Simulation summary

optB88-vdW//rev-vdW-DF2 gives the reaction Ni(CH3CH(CH2)CH3)(tmeda)Cl* + H* → Ni(tmeda)Cl* + CH3CH(CH3)CH3* on Al-terminated NiAl(100) (tmeda: tetramethylethylenediamine) (remark: this method puts whole depositions too far uphill) a reaction energy at infinite separation of the adsorbed species of -2.59 eV.

LAK with a full core hole on r2SCAN geometries predicts that an O atom (neighbours Ga at 1.90 Å (which has 4 O), Ga at 1.91 Å (5 O), In at 2.18 Å (5 O)) in amorphous In-Ga-Zn-O (In:Ga:Zn = 1:4:1) (defect-free, quenched sample 5, 1 eV broadening, energy scale calibrated to ZnO's measured peak) (remark: not checked against measurements; a learned potential made the glass) has an O K-edge σ_abs at peak 1 of 3 of 1.30 Mb, a cross section at the 2nd of 3 maxima in the O K-edge NEXAFS of 0.56 Mb and an O K-edge XANES peak cross-section (peak 3 of 3) of 0.37 Mb.

PBE0-D3(BJ)/SMD//B3LYP-D4 predicts that H3O⁺-assisted hydrolysis of SiF3–OSiH3 (a cluster mimicking SiO2) at the Si–O bond in water (1 further explicit water, etchant at 1 mol/L, associative path) (remark: this method missed its lab check; with so few waters the separated reactants lie too high, so the etchant seems too reactive) has a Gibbs energy change ΔG for forming the prereaction complex from the separated reactants at 25 °C of 32.6 kJ/mol, a first transition-state free energy referenced to the reactants at infinite separation (silicon–oxygen bond formation, 25 °C) of 87.7 kJ/mol, a Gibbs free energy at 25 °C of adduct intermediate Int1 referenced to the infinitely separated reactants of 79.8 kJ/mol, a TS2 free energy vs. free reactants (2 H transfers, 25 °C) of 109.6 kJ/mol and a ΔG(separated reactants → product complex) at 25 °C of 59.0 kJ/mol.

r2SCAN predicts that an O atom (bonded to 3 In and 1 Ga at 1.87 to 2.31 Å) in amorphous In-Ga-Zn oxide (In:Ga:Zn = 3:2:1) (defect-free, quenched sample 5) (remark: such values missed their lab check; a learned potential made the glass; the sign means little, as η is near 1) has an electric quadrupole coupling constant C_Q of the O-17 nucleus of -1.92 MHz and an EFG asymmetry parameter η of 0.98.

r2SCAN+rVV10 gives wurtzite-structure GaN containing 8.33 at.% calcium and 8.33 at.% titanium relative to total cations ((0001) film at 0% biaxial strain, one quasi-random Ga40Ca4Ti4N48 cell) a volume per cation site of 23.63 Å^3, a c/a of 1.607, an average internal cell parameter u, in units of c of 0.3804 and a mean biaxial stress (tension positive) of 0.0 GPa.

ωB97M-V/SMD//B3LYP-D4 predicts that the first intermediate in the aqueous cleavage of the Si-O bond of Si(OH)3-OGe(OH)3 (a cluster model of SiGe's oxide) by H3PO4 with H3O⁺ (3 further explicit waters, etchant at 1 mol/L, its parts already together, associative path; at this point: adduct) has a Wiberg bond index (WBI) for the Si-O bond to the departing group of 0.68, an IAO partial charge of the central Si of 1.87 e and an IAO atomic charge on the departing O atom of -0.97 e.

binary-encounter-Bethe (BEB) theory on Hartree-Fock orbitals with an ωB97M-V threshold predicts that gaseous n-C3F7I (name: heptafluoro-1-iodopropane) (remark: this method missed its lab check) has a maximum of the total ionization cross section σ_ion(E) for electron collisions of 14.4 Å².

TASK predicts that a Si vacancy near the Si3N4/Si(001) interface (1.2 Å into the Si from interface 1) (remark: one site in one model; shallow levels aren't counted; includes a wider rearrangement of the stack; the carrier is trapped on other atoms nearby; its rebonding leaves an atom further out short of a bond) has a preferred charge state for a Fermi level at the Si valence-band edge of 0.00 e and an equilibrium charge state at E_F = E_C in Si of -2 e.